DFT results

r2SCAN gives In2O5Sn (space group Cmcm) a net magnetization of 0.00 μB per atom.

r2SCAN predicts that Cu6GaPd12 (space group R-3) has a modulus of rigidity (G) of 47 GPa and an elastic modulus of 130 GPa.

the study of a defect (r²SCAN, against HSE06's band edges) gives Al(i) in Hf2Lu2O7 (space group C2/m) a ΔHf of the defect at EF = E_VBM + Eg/2 in its most favorable growth limit of -1.11 eV and an interstitial formation energy at mid-gap (elemental reference) of -1.50 eV.

r²SCAN+rVV10 gives MgCdSe2 (space group Pmn21) a ΔEf of -1.09 eV per atom.

r²SCAN+rVV10 predicts that In31P32W (space group P-43m) has a net magnetization of 0.00 μB per atom.

r²SCAN+rVV10 predicts that CaInZn (space group Pnma) has a volume per atom of 23.3 Å³/atom.

r²SCAN+rVV10 predicts that AlHg2LiSe4 (space group I-4) has a crystallographic density Dx of 6.11 g/cm³, a signed distance to the hull of all other phases (positive above) of 17 meV atom⁻¹ and a cohesion energy of 2.94 eV per atom.

r²SCANh gives PbZn7In16O32 (space group P-43m) a volume per atom of 12.9 Å³/atom.

r2SCAN predicts that BeTe2Zn (space group I-42d) has a volume per atom of 25.4 Å³/atom.

HSE06 predicts that Be2GeP4Si (space group I-4) has a computed smallest direct gap of 1.91 eV, a crystallographic density Dx of 2.97 g/cm³ and a signed distance to the hull of all other phases (positive above) of 1 meV atom⁻¹.

r²SCAN+rVV10 predicts that AgBi2Te4 (space group R-3m) has a ΔEf of -0.17 eV per atom.

r²SCAN+rVV10 predicts that AsCuGeSe (space group R3m) has a volume per atom of 21.5 Å³/atom.

the study of a defect (r²SCAN+rVV10, against HSE06's band edges) gives Ni on Sb's site in Sb3AsS6 (space group Pmc21) a ΔHf of the defect at EF = E_VBM + Eg/2 in its most favorable growth limit of 0.85 eV.

r2SCAN gives the (100) surface of Lu3Ga5O12 (space group Ia-3d) an E_surf of 1.73 J/m².

r²SCAN+DMFT at 600 K, paramagnetic predicts that CaCu3Ti4O12 (space group Im-3) (double counting: following, kelvin: 600) has a maximum persistent local moment μ_loc (one Cartesian component, paramagnetic DMFT) of 0.81 μ_B and a max. local √⟨m_z²⟩ (DMFT) of 0.92 μ_B.

r2SCAN gives P3Ti4 (space group I-43d) an elongation of the equilibrium crystal habit of 1, an ECS flatness of 1, an area-weighted mean surface energy from the Wulff construction of 1.61 J/m², a formation energy of a 5-nanometer particle of -1.065 eV per atom and an equilibrium morphology sphericity of 0.97.

r2SCAN predicts that Al24MoO48Y7 (space group C2) has a B0 of 170 GPa.

two-component LDA, unrelaxed gives Co3Fe2Ge (space group P-3m1) (vacancy: Co2) a positron lifetime with Co2 missing of 164 ps.

HSE06 predicts that InNTiZr (space group P-3m1) has a computed E_gap of 0.00 eV.

r2SCAN predicts that O5W2 (space group Cmmm) has a modulus of rigidity (G) of 87 GPa and an elastic modulus of 233 GPa.

r2SCAN predicts that CaO3Sn (space group Pnma) has an elongation of the equilibrium crystal habit of 1.034, an ECS flatness of 1.02, a proportion of the equilibrium particle surface occupied by the dominant facet type of 41 %, an area-weighted mean surface energy from the Wulff construction of 1.46 J/m², a formation energy of a 5-nanometer particle of -2.357 eV per atom and an equilibrium morphology sphericity of 0.94.

r²SCAN+rVV10 predicts that Sn2Sb2Te4S (space group P-3m1) has a modulus of rigidity (G) of 17 GPa and an elastic modulus of 43 GPa.

r²SCAN+U gives Ca4MnO5 (space group C2/m) a ΔEf of -3.01 eV per atom.

r2SCAN gives Al9Nb7(201) (space group P4/mmm) an E_surf of 1.89 J/m².

r²SCAN+rVV10 gives Li2SnS3 (space group C2/c) a modulus of rigidity (G) of 36 GPa and an elastic modulus of 86 GPa.

the study of adsorption in the RPA (on RPBE's orbitals and structures) predicts that MoW8(110) (space group I4/mmm) (sites: 2) has an energy of on-top CO relative to the most favourable alternative site in the random-phase approximation of 0.09 eV.

r²SCAN+rVV10 predicts that As3Ga5Te3(010) (space group Cm) has an E_surf of 0.63 J/m².

the study of a defect (r²SCAN+rVV10, against HSE06's band edges) predicts that Ni(i) in cinnabar (HgS) (space group P3_221) has a ΔHf of the defect at EF = E_VBM + Eg/2 in its most favorable growth limit of 1.31 eV and an interstitial formation energy at mid-gap (elemental reference) of 0.77 eV.

HSE06 predicts that AsGe3P2 (space group C2/m) has a computed smallest direct gap of 1.03 eV and a computed fundamental gap including spin–orbit effects of 0.92 eV.

HSE06, as a correction to r²SCAN+rVV10 gives the (001) surface of ThOSe (space group P4/nmm) a HSE06 ionization potential of 6.42 eV and an electron affinity χ calculated with HSE06 of 4.88 eV.

G₀W₀@r²SCAN (with r²SCAN's spin-orbit coupling added) gives 1T-Se2Zr (space group P-3m1) a smallest direct bandgap in single-shot GW (G₀W₀) with spin–orbit effects of 1.88 eV and a computed offset of the smallest direct gap above the band gap in G0W0 with SOC of 0.80 eV.

r²SCAN+rVV10 predicts that NO6Ta3(010) (space group Cm) has a χ (semilocal DFT) of 4.53 eV and a semilocal ionization energy of 7.04 eV.